Relaxed structures from a DFT study of these cases:
- C on O's site with added H near the interface of amorphous Al2O3 on amorphous In3GaZn2O8
- C on O's site near the interface of amorphous Al2O3 on amorphous In3GaZn2O8

They can include metastable forms and reference structures, such as a clean host or a free molecule. Learned potentials proposed many of the starting structures, and made any amorphous part.

A periodic cell (Al52CGa10HIn30O157Zn20, charge +1), relaxed in r2SCAN:
271
Lattice="11 0 0 0 11 0 0 0 26.1985" pbc="T T T"
O 0.377 10.131 0.208
In 8.295 3.512 0.318
O 7.541 9.455 0.256
In 2.539 3.754 0.596
O 5.566 7.116 0.591
Zn 6.908 0.204 0.843
Zn 3.574 0.372 0.781
Ga 5.734 5.231 1.043
O 9.271 5.187 0.979
O 5.971 3.183 1.145
In 3.501 7.457 1.112
In 9.405 9.153 1.114
O 1.357 7.776 1.188
O 3.853 5.21 1.415
In 0.116 6.076 1.428
Zn 0.034 2.509 1.585
O 9.17 2.274 1.715
O 3.283 9.699 1.737
O 3.284 2.071 1.914
Zn 1.346 9.757 1.96
O 1.043 4.029 2.285
O 9.428 7.514 2.43
O 5.822 0.128 2.457
O 0.848 0.864 2.545
O 8.828 10.569 2.573
O 6.534 5.622 2.744
Zn 8.459 5.739 2.659
In 5.322 2.142 2.792
O 3.965 7.268 3.182
Zn 4.08 5.175 3.405
Ga 10.319 0.172 3.464
Ga 2.317 1.6 3.468
Zn 8.838 2.777 3.524
O 0.567 6.566 3.644
O 0.215 9.5 3.618
In 4.281 9.502 3.571
O 7.148 1.987 3.963
O 9.421 4.549 4.011
Ga 10.169 7.773 4.136
O 4.674 3.523 4.211
O 6.152 8.943 4.179
In 7.242 10.727 4.161
O 3.483 0.395 4.286
In 0.623 4.482 4.317
Zn 2.325 7.154 4.293
In 6.382 6.91 4.53
O 10.026 1.545 4.607
O 2.648 5.321 4.843
O 1.747 2.619 4.909
O 8.509 7.171 5.038
O 2.959 8.748 5.229
Zn 1.182 9.526 5.332
In 6.273 2.912 5.625
O 8.77 10.204 5.616
O 6.804 5.028 5.656
O 10.818 8.168 5.911
O 6.242 0.496 5.976
In 8.922 5.058 6.041
Zn 4.224 0.541 6.058
In 3.099 3.909 6.206
O 0.082 4.873 6.319
O 5.23 7.067 6.326
In 9.123 1.101 6.453
Zn 1.148 1.607 6.506
O 4.48 2.41 6.641
O 8.104 3.001 6.743
O 1.263 10.685 6.825
In 8.814 8.451 6.854
Zn 0.364 6.616 7.041
In 3.868 8.315 7.153
Zn 5.849 5.537 7.288
O 10.613 1.889 7.577
O 9.341 6.485 7.656
O 4.217 10.382 7.697
O 2.106 2.827 7.796
O 1.778 7.8 7.856
O 4.136 4.772 8.042
In 6.369 10.797 7.986
O 7.183 8.834 8.139
Ga 0.936 9.521 8.172
O 8.277 0.634 8.348
In 3.978 2.596 8.725
In 7.723 2.805 8.843
O 10.169 9.259 8.766
O 5.871 1.74 8.948
O 6.809 4.845 8.881
In 0.369 2.985 9.127
Zn 8.614 5.618 9.223
O 4.316 8.076 9.321
O 9.425 3.857 9.681
Zn 2.318 7.533 9.79
O 1.8 9.715 9.809
In 3.868 10.195 9.916
In 9.306 0.105 10.049
In 4.839 5.315 9.966
In 6.577 8.315 10.087
O 5.952 10.361 10.228
Ga 10.107 8.107 10.273
O 3.087 1.213 10.367
O 10.881 1.359 10.44
O 1.807 3.803 10.444
O 8.494 7.21 10.398
O 0.512 6.99 10.508
O 4.652 3.391 10.707
O 7.952 1.64 10.848
Zn 5.988 1.479 10.931
Zn 1.338 0.196 11.045
O 3.151 6.255 11.103
O 6.01 6.526 11.146
Ga 3.058 2.802 11.412
O 9.765 9.537 11.472
In 1.255 5.425 11.725
In 9.199 2.952 11.81
Zn 7.866 6.35 12.097
O 3.709 9.508 12.062
O 10.826 4.022 12.33
In 4.478 7.522 12.254
O 6.266 8.662 12.547
O 7.931 4.51 12.552
O 5.18 1.283 12.683
Zn 5.431 10.387 12.863
O 2.776 3.573 13.123
Ga 0.82 1.143 13.193
Ga 9.845 8.945 13.239
O 10.044 1.639 13.381
In 2.152 9.659 13.43
O 8.646 7.539 13.457
O 0.559 8.323 13.64
C 2.084 2.562 13.879
O 0.875 5.681 13.852
O 3.635 6.938 13.983
O 5.618 3.991 14.139
Al 10.913 4.225 14.054
Ga 5.794 2.143 14.176
Al 7.502 4.225 14.24
Zn 3.97 4.982 14.166
H 2.827 2.027 14.48
O 7.619 2.428 14.456
In 7.083 8.478 14.531
O 1.108 0.001 14.658
O 6.287 10.411 14.656
O 1.149 3.128 14.776
O 9.373 9.925 14.756
O 9.438 4.504 14.943
Al 0.726 7.055 14.883
In 9.147 1.11 15.203
O 7.268 5.677 15.345
O 2.929 9.236 15.425
O 10.19 7.228 15.792
Al 3.632 7.541 15.806
O 5.212 1.583 15.89
Al 8.963 5.936 15.924
O 5.61 7.655 15.915
O 4.066 5.703 16.098
O 1.913 6.787 16.118
Al 9.746 8.942 16.239
Al 1.799 10.452 16.223
Al 6.123 0.072 16.256
Al 5.791 5.821 16.444
O 2.977 3.475 16.466
O 10.433 2.106 16.619
Al 1.275 2.632 16.635
O 8.068 8.459 16.573
Al 2.393 5.149 16.746
O 7.812 0.397 16.756
O 2.068 1.072 16.857
O 0.261 9.655 16.922
Al 4.543 2.855 16.986
O 0.615 4.32 17.106
O 5.793 4.121 17.238
Al 9.822 3.575 17.436
O 5.472 9.844 17.357
O 8.888 5.127 17.495
Al 6.54 8.28 17.459
O 3.814 7.756 17.823
O 8.1 2.834 17.851
O 6.631 6.414 17.965
Al 7.309 4.391 18.126
O 2.586 10.177 18.132
Al 7.924 1.179 18.342
O 4.222 1.95 18.445
Al 4.103 9.382 18.36
O 2.513 5.319 18.493
Al 2.539 1.063 18.69
O 1.421 2.541 18.748
Al 0.812 9.582 18.655
Al 2.712 6.972 18.961
Al 1.085 4.371 19.106
O 6.487 0.567 19.186
O 10.206 3.476 19.243
O 1.311 7.977 19.177
O 6.831 8.563 19.218
O 10.146 9.077 19.303
O 9.349 0.844 19.351
O 0.825 0.185 19.535
Al 10.896 1.823 19.54
O 0.009 5.737 19.518
Al 7.208 6.831 19.676
O 7.514 4.71 19.875
Al 5.063 1.501 19.959
Al 9.417 5.035 20.042
Al 10.652 7.432 19.95
O 8.902 6.81 20.077
O 4.534 9.344 20.142
Al 6.386 9.977 20.309
Al 9.47 10.334 20.289
O 3.347 0.823 20.388
O 3.446 6.787 20.548
O 5.934 6.386 20.848
O 5.893 2.82 20.936
O 1.844 4.285 20.884
O 7.969 10.209 21.107
O 0.455 1.89 21.264
Al 6.113 4.634 21.293
Al 4.831 7.75 21.312
O 5.553 0.343 21.41
Al 0.963 0.177 21.458
Al 3.78 10.436 21.512
Al 2.947 5.481 21.613
O 2.062 9.801 21.555
O 9.775 4.659 21.742
O 0.143 7.423 21.661
O 10.416 10.406 21.749
O 6.184 8.76 21.957
Al 1.385 3.08 22.091
O 4.364 4.559 22.178
Al 6.44 1.684 22.265
Al 1.701 8.147 22.41
Al 0.152 5.757 22.576
O 3.641 8.304 22.586
O 8.13 2.151 22.684
Al 7.571 9.507 22.676
O 7.158 4.782 22.807
O 1.937 6.311 22.788
Al 8.715 3.878 22.917
O 2.784 2.385 22.969
O 0.699 4.059 23.322
O 3.959 10.892 23.328
O 1.002 0.417 23.445
Al 4.137 3.394 23.5
O 9.009 8.869 23.49
Al 10.479 9.996 23.452
O 7.033 10.993 23.635
O 5.575 2.359 23.678
Al 2.636 0.866 23.892
O 0.76 8.801 23.886
O 10.122 5.945 23.998
O 5.026 6.42 24.022
Al 8.369 1.246 24.242
Al 6.562 5.723 24.218
Al 4.133 7.867 24.213
Al 5.38 10.751 24.385
Al 9.305 7.377 24.486
O 9.808 0.295 24.58
O 9.287 3.471 24.56
O 7.584 7.068 24.83
O 5.38 9.047 24.82
Al 10.978 4.083 24.917
O 4.002 3.393 25.278
Al 0.49 0.706 25.371
O 2.817 8.033 25.358
O 2.315 0.746 25.577
Al 5.667 2.576 25.596
O 6.573 4.567 25.558
O 7.434 1.75 25.66
Al 1.025 8.445 25.656
O 5.161 0.743 25.842
O 0.378 2.455 25.823
Al 6.557 8.165 25.819
O 10.256 7.843 25.886
O 1.047 5.037 25.981

A periodic cell (Al52CGa10HIn30O157Zn20, charge +1), relaxed in r2SCAN:
271
Lattice="11 0 0 0 11 0 0 0 26.1985" pbc="T T T"
O 7.544 9.476 0.248
O 0.342 10.072 0.214
In 8.245 3.523 0.401
In 2.562 3.747 0.641
O 5.545 7.163 0.624
Zn 6.937 0.235 0.815
Zn 3.602 0.338 0.778
O 9.235 5.184 1.018
Ga 5.734 5.274 1.048
O 5.985 3.196 1.15
In 3.473 7.456 1.112
In 9.398 9.109 1.085
O 1.322 7.735 1.166
O 3.858 5.217 1.426
In 0.097 6.035 1.423
Zn 0.049 2.443 1.624
O 9.183 2.246 1.722
O 3.275 9.674 1.747
O 3.294 2.038 1.92
Zn 1.34 9.717 1.961
O 1.046 3.992 2.281
O 5.843 0.117 2.434
O 9.447 7.496 2.421
O 0.864 0.811 2.561
O 8.846 10.523 2.575
Zn 8.457 5.736 2.715
In 5.34 2.126 2.786
O 6.526 5.629 2.759
O 3.938 7.256 3.184
Zn 4.112 5.173 3.424
Ga 10.327 0.116 3.483
Ga 2.337 1.555 3.479
Zn 8.86 2.736 3.541
O 0.571 6.526 3.639
O 0.237 9.455 3.633
In 4.275 9.46 3.582
O 7.16 1.961 3.964
O 9.433 4.512 4.024
Ga 10.188 7.748 4.134
In 7.251 10.701 4.149
O 4.695 3.505 4.206
O 6.15 8.923 4.192
O 3.502 0.356 4.299
In 0.639 4.45 4.321
Zn 2.318 7.124 4.312
O 10.039 1.502 4.61
In 6.4 6.893 4.563
O 2.66 5.29 4.849
O 1.764 2.587 4.909
O 8.53 7.137 5.027
O 2.958 8.716 5.251
Zn 1.188 9.501 5.356
In 6.282 2.886 5.627
O 8.786 10.168 5.61
O 6.826 5.002 5.672
O 10.833 8.127 5.919
O 6.269 0.468 5.986
Zn 4.255 0.503 6.067
In 8.943 5.005 6.061
In 3.1 3.885 6.225
O 0.105 4.842 6.32
O 5.212 7.005 6.324
In 9.133 1.061 6.462
Zn 1.153 1.584 6.513
O 4.488 2.381 6.638
O 8.098 2.962 6.756
O 1.219 10.662 6.85
In 8.839 8.413 6.856
Zn 0.379 6.577 7.056
In 3.87 8.267 7.166
Zn 5.86 5.495 7.307
O 10.601 1.964 7.52
O 9.348 6.437 7.663
O 4.239 10.335 7.701
O 2.119 2.794 7.812
O 1.785 7.748 7.873
In 6.397 10.753 7.992
O 4.144 4.732 8.064
O 7.179 8.771 8.102
Ga 0.933 9.466 8.182
O 8.306 0.59 8.367
In 4.001 2.552 8.723
O 10.169 9.195 8.775
In 7.747 2.769 8.857
O 6.81 4.813 8.907
O 5.892 1.698 8.959
In 0.371 2.958 9.127
Zn 8.623 5.58 9.24
O 4.333 8 9.315
O 9.434 3.83 9.715
Zn 2.321 7.507 9.829
O 1.826 9.651 9.801
In 3.898 10.15 9.918
In 4.829 5.281 9.995
In 6.564 8.234 10.042
In 9.29 0.066 10.101
O 5.999 10.284 10.223
O 3.108 1.169 10.329
Ga 10.104 8.06 10.289
O 10.889 1.31 10.388
O 8.484 7.167 10.413
O 1.779 3.764 10.495
O 0.513 6.946 10.539
O 4.642 3.349 10.722
Zn 5.993 1.487 10.937
O 7.959 1.629 10.87
Zn 1.354 0.137 11.004
O 3.154 6.221 11.165
O 5.999 6.492 11.186
Ga 3.043 2.731 11.401
O 9.757 9.488 11.487
In 9.217 2.928 11.848
In 1.26 5.398 11.774
O 3.733 9.505 12.012
Zn 7.866 6.336 12.139
In 4.485 7.468 12.326
O 10.793 4.06 12.41
O 7.941 4.489 12.593
O 6.265 8.601 12.626
O 5.216 1.231 12.681
Zn 5.452 10.337 12.825
Ga 0.825 0.967 13.141
O 2.76 3.4 13.153
O 10.055 1.529 13.348
Ga 9.889 8.908 13.256
O 8.673 7.51 13.492
O 0.577 8.256 13.632
In 2.344 9.431 13.586
C 2.032 2.388 13.888
O 1.011 5.586 13.975
O 3.357 7.502 13.994
Al 10.947 4.192 14.132
Ga 5.887 2.006 14.192
O 5.646 3.861 14.16
Al 7.492 4.18 14.265
H 2.763 1.844 14.496
O 7.686 2.388 14.467
Zn 3.861 4.414 14.468
In 7.139 8.531 14.554
O 1.155 10.854 14.614
O 6.331 10.476 14.655
O 1.118 2.992 14.778
O 9.382 9.886 14.773
Al 0.767 7.03 14.901
O 9.473 4.474 15.039
In 9.192 1.067 15.204
O 7.266 5.654 15.338
O 3.051 9.389 15.662
O 10.222 7.222 15.804
Al 3.629 7.652 15.833
O 5.249 1.576 15.933
O 4.049 5.774 15.89
Al 8.958 5.968 15.925
O 5.627 7.685 15.908
O 1.914 6.885 16.199
Al 6.156 0.068 16.29
O 3.045 3.539 16.331
Al 9.779 8.93 16.268
Al 1.798 10.501 16.252
Al 5.771 5.866 16.391
O 10.433 2.107 16.642
Al 1.258 2.643 16.632
O 8.095 8.429 16.594
Al 2.367 5.211 16.711
O 7.85 0.391 16.773
O 2.094 1.119 16.853
O 0.268 9.699 16.945
Al 4.566 2.86 16.992
O 0.656 4.351 17.024
O 5.746 4.184 17.213
Al 9.787 3.61 17.365
O 5.502 9.843 17.375
O 8.886 5.181 17.513
Al 6.55 8.28 17.473
O 8.059 2.888 17.799
O 3.847 7.755 17.84
O 6.612 6.424 17.952
Al 7.277 4.459 18.103
O 2.591 10.239 18.206
Al 7.919 1.233 18.331
Al 4.096 9.404 18.341
O 4.204 2.023 18.47
O 2.545 5.323 18.458
Al 2.542 1.104 18.715
O 1.428 2.588 18.72
Al 0.826 9.624 18.679
Al 2.71 6.984 18.955
Al 1.099 4.401 19.096
O 6.469 0.624 19.153
O 10.21 3.514 19.166
O 1.32 8.008 19.17
O 6.827 8.571 19.23
O 9.333 0.899 19.349
O 10.151 9.117 19.3
O 0.806 0.238 19.534
Al 10.883 1.869 19.521
O 0.028 5.776 19.459
Al 7.201 6.838 19.684
O 7.496 4.757 19.856
Al 10.649 7.461 19.924
Al 5.071 1.563 19.982
Al 9.422 5.059 19.961
O 8.909 6.831 20.036
O 4.524 9.38 20.132
Al 6.37 10.016 20.286
Al 9.461 10.379 20.272
O 3.331 0.897 20.411
O 3.424 6.806 20.552
O 1.834 4.32 20.887
O 5.921 6.417 20.86
O 5.907 2.857 20.969
O 7.954 10.247 21.076
O 0.447 1.933 21.247
Al 6.122 4.662 21.316
Al 4.816 7.788 21.305
O 5.555 0.388 21.382
Al 0.953 0.218 21.461
O 2.058 9.836 21.538
Al 3.778 10.493 21.488
O 9.822 4.651 21.637
Al 2.93 5.516 21.637
O 0.125 7.455 21.639
O 10.401 10.448 21.738
O 6.157 8.809 21.962
Al 1.362 3.117 22.093
O 4.35 4.596 22.2
Al 6.494 1.698 22.309
Al 1.68 8.175 22.394
Al 0.089 5.778 22.535
O 3.608 8.298 22.586
O 8.157 2.298 22.692
Al 7.537 9.595 22.662
O 7.165 4.869 22.826
O 1.871 6.319 22.797
O 2.753 2.435 23.005
Al 8.797 4.096 22.975
O 0.624 4.064 23.335
O 3.964 10.929 23.297
O 1.006 0.447 23.425
Al 10.433 10.018 23.432
Al 4.13 3.424 23.515
O 8.96 8.917 23.475
O 7.005 0.097 23.571
O 5.571 2.404 23.689
O 9.8 5.899 23.782
Al 2.638 0.881 23.884
O 0.727 8.827 23.867
O 4.973 6.437 24.078
Al 6.524 5.768 24.234
Al 4.109 7.906 24.217
Al 8.527 1.51 24.267
Al 9.216 7.393 24.425
Al 5.389 10.801 24.357
O 9.821 0.333 24.575
O 9.324 3.364 24.604
O 7.52 7.124 24.844
O 5.351 9.097 24.823
Al 0.051 3.862 24.968
O 3.991 3.396 25.3
Al 0.517 0.615 25.371
O 2.784 8.04 25.355
O 2.335 0.624 25.56
Al 5.668 2.587 25.592
O 6.571 4.612 25.576
Al 0.993 8.414 25.63
O 7.443 1.786 25.66
O 5.168 0.766 25.836
O 10.236 7.775 25.809
Al 6.515 8.214 25.834
O 0.446 2.342 25.866
O 1.003 4.962 25.974

A periodic cell (Al52CGa10HIn30O157Zn20, charge +2, net moment 1 μB), relaxed in r2SCAN:
271
Lattice="11 0 0 0 11 0 0 0 26.1985" pbc="T T T"
O 0.331 10.069 0.222
O 7.536 9.473 0.259
In 8.246 3.516 0.402
In 2.559 3.751 0.642
O 5.545 7.158 0.626
Zn 6.915 0.23 0.812
Zn 3.59 0.343 0.776
O 9.232 5.18 1.021
Ga 5.733 5.271 1.047
In 3.475 7.457 1.111
In 9.394 9.111 1.087
O 5.982 3.197 1.158
O 1.323 7.734 1.173
O 3.856 5.217 1.43
In 0.091 6.038 1.42
Zn 0.05 2.454 1.625
O 9.185 2.246 1.732
O 3.271 9.677 1.747
O 3.292 2.042 1.927
Zn 1.336 9.714 1.961
O 1.045 4 2.292
O 5.837 0.119 2.447
O 9.445 7.499 2.428
O 0.861 0.818 2.565
O 8.849 10.521 2.592
Zn 8.454 5.739 2.709
In 5.335 2.131 2.793
O 6.523 5.627 2.765
O 3.953 7.261 3.186
Zn 4.111 5.176 3.42
Ga 10.329 0.128 3.486
Ga 2.332 1.557 3.481
Zn 8.866 2.744 3.545
O 0.236 9.462 3.641
In 4.287 9.473 3.571
O 0.569 6.536 3.656
O 7.164 1.968 3.966
O 9.435 4.522 4.032
Ga 10.189 7.761 4.137
In 7.257 10.707 4.148
O 4.686 3.51 4.226
O 6.153 8.934 4.207
O 3.497 0.359 4.304
In 0.636 4.459 4.33
Zn 2.323 7.132 4.295
O 10.048 1.51 4.628
In 6.395 6.902 4.55
O 1.761 2.586 4.92
O 2.656 5.301 4.851
O 8.529 7.146 5.037
O 2.972 8.713 5.251
Zn 1.204 9.504 5.346
In 6.298 2.884 5.63
O 8.781 10.179 5.628
O 6.825 5 5.67
O 10.835 8.144 5.934
O 6.271 0.48 5.988
Zn 4.255 0.499 6.065
In 8.938 5.033 6.055
In 3.128 3.87 6.183
O 0.095 4.83 6.348
O 5.252 7.036 6.344
In 9.14 1.071 6.471
Zn 1.168 1.577 6.523
O 4.5 2.375 6.644
O 8.127 2.974 6.767
O 1.298 10.655 6.844
In 8.829 8.424 6.853
Zn 0.379 6.584 7.047
In 3.874 8.273 7.159
Zn 5.872 5.504 7.299
O 10.64 1.821 7.621
O 9.351 6.464 7.668
O 4.248 10.336 7.713
O 2.124 2.82 7.811
O 1.788 7.76 7.89
In 6.396 10.765 7.988
O 4.157 4.748 8.053
O 7.197 8.798 8.142
Ga 0.944 9.479 8.174
O 8.294 0.607 8.372
In 4.016 2.588 8.71
O 10.185 9.243 8.799
In 7.741 2.787 8.861
O 6.826 4.827 8.906
O 5.888 1.707 8.966
In 0.372 3.023 9.1
Zn 8.626 5.613 9.239
O 4.323 8.008 9.335
O 9.447 3.858 9.703
Zn 2.335 7.488 9.821
O 1.814 9.708 9.811
In 3.897 10.142 9.912
In 4.851 5.311 9.973
In 9.316 0.086 10.075
In 6.591 8.269 10.078
O 5.979 10.311 10.247
Ga 10.133 8.096 10.305
O 3.112 1.194 10.358
O 8.515 7.201 10.428
O 10.859 1.401 10.476
O 1.779 3.793 10.492
O 0.532 6.969 10.555
O 4.657 3.381 10.704
Zn 1.376 0.293 10.861
Zn 6.013 1.453 10.934
O 7.972 1.637 10.859
O 3.164 6.216 11.174
O 6.025 6.504 11.175
Ga 3.069 2.787 11.383
O 9.829 9.535 11.506
In 9.229 2.939 11.829
In 1.255 5.414 11.788
O 3.69 9.52 12.026
Zn 7.889 6.334 12.13
In 4.5 7.466 12.306
O 10.817 4.038 12.426
O 7.949 4.491 12.573
O 6.255 8.626 12.601
O 5.205 1.246 12.672
Zn 5.436 10.355 12.831
O 2.771 3.403 13.149
Ga 0.765 1.004 13.16
Ga 9.891 8.915 13.268
O 10.014 1.501 13.35
O 8.661 7.533 13.479
O 0.578 8.232 13.636
In 2.387 9.331 13.629
C 2.076 2.4 13.866
O 1.027 5.571 13.992
O 3.411 7.447 14.004
O 5.642 3.882 14.131
Al 10.951 4.19 14.15
Ga 5.872 2.027 14.183
Al 7.499 4.19 14.249
H 2.784 1.801 14.444
O 7.67 2.398 14.459
Zn 3.876 4.453 14.476
O 1.217 10.827 14.527
In 7.116 8.52 14.552
O 1.125 2.935 14.734
O 6.319 10.465 14.653
O 9.4 9.896 14.78
Al 0.745 7.012 14.921
O 9.453 4.48 15.004
In 9.14 1.064 15.218
O 7.259 5.66 15.325
O 3.055 9.36 15.667
O 10.203 7.216 15.806
O 5.231 1.575 15.913
O 4.048 5.762 15.927
Al 8.945 5.956 15.926
Al 3.641 7.625 15.863
O 5.623 7.676 15.913
O 1.912 6.879 16.197
Al 1.802 10.482 16.236
Al 6.13 0.062 16.287
O 3.032 3.529 16.311
Al 9.768 8.928 16.274
Al 5.777 5.857 16.403
O 10.425 2.104 16.609
Al 1.255 2.631 16.634
O 8.082 8.437 16.584
Al 2.345 5.197 16.712
O 7.823 0.386 16.775
O 2.085 1.102 16.815
O 0.273 9.694 16.92
Al 4.556 2.855 16.987
O 0.639 4.342 16.951
O 5.752 4.167 17.206
Al 9.787 3.596 17.369
O 5.487 9.834 17.372
O 8.88 5.161 17.502
Al 6.547 8.278 17.477
O 8.065 2.871 17.804
O 3.843 7.742 17.847
O 6.616 6.416 17.951
Al 7.277 4.439 18.11
O 2.589 10.231 18.185
Al 7.906 1.22 18.34
Al 4.091 9.392 18.352
O 4.194 2.01 18.457
O 2.522 5.306 18.456
Al 2.536 1.087 18.706
O 1.422 2.581 18.683
Al 0.824 9.616 18.667
Al 2.702 6.968 18.96
Al 1.1 4.386 19.135
O 6.456 0.612 19.154
O 10.221 3.505 19.161
O 1.316 8 19.157
O 6.822 8.565 19.229
O 9.332 0.883 19.34
O 10.147 9.11 19.278
O 0.812 0.233 19.515
Al 10.879 1.852 19.516
O 0.024 5.765 19.455
Al 7.198 6.831 19.687
O 7.5 4.746 19.856
Al 10.648 7.454 19.918
Al 5.06 1.554 19.981
Al 9.417 5.054 19.968
O 8.908 6.826 20.03
O 4.517 9.369 20.134
Al 6.361 10.005 20.296
Al 9.453 10.361 20.267
O 3.326 0.885 20.401
O 3.418 6.79 20.553
O 1.835 4.303 20.892
O 5.916 6.406 20.857
O 5.899 2.85 20.964
O 7.949 10.241 21.077
O 0.452 1.924 21.233
Al 6.114 4.653 21.323
Al 4.81 7.775 21.31
O 5.546 0.381 21.383
Al 0.952 0.208 21.457
O 2.055 9.826 21.532
Al 3.773 10.485 21.491
O 9.82 4.643 21.639
Al 2.927 5.506 21.648
O 0.124 7.447 21.632
O 10.401 10.434 21.727
O 6.153 8.802 21.958
Al 1.356 3.102 22.102
O 4.346 4.588 22.206
Al 6.487 1.691 22.309
Al 1.676 8.168 22.395
Al 0.083 5.773 22.54
O 3.603 8.289 22.587
O 8.15 2.291 22.692
Al 7.533 9.587 22.666
O 7.161 4.862 22.826
O 1.863 6.311 22.8
O 2.749 2.424 23.008
Al 8.79 4.086 22.977
O 0.618 4.055 23.337
O 3.957 10.92 23.299
O 0.997 0.441 23.415
Al 10.43 10.015 23.427
Al 4.125 3.414 23.52
O 8.959 8.912 23.475
O 7.001 0.091 23.574
O 5.566 2.395 23.692
O 9.799 5.895 23.786
Al 2.629 0.869 23.883
O 0.722 8.823 23.867
O 4.972 6.436 24.076
Al 6.522 5.764 24.236
Al 4.106 7.903 24.219
Al 8.516 1.499 24.267
Al 9.216 7.389 24.429
Al 5.383 10.799 24.359
O 9.816 0.327 24.573
O 9.316 3.359 24.606
O 7.519 7.119 24.848
O 5.349 9.095 24.824
Al 0.043 3.859 24.97
O 3.987 3.393 25.305
Al 0.504 0.612 25.375
O 2.781 8.037 25.357
O 2.321 0.616 25.559
Al 5.666 2.587 25.596
O 6.567 4.603 25.577
Al 0.989 8.411 25.631
O 7.437 1.781 25.665
O 5.162 0.763 25.841
O 10.235 7.769 25.816
Al 6.513 8.21 25.834
O 0.437 2.34 25.87
O 0.997 4.957 25.977
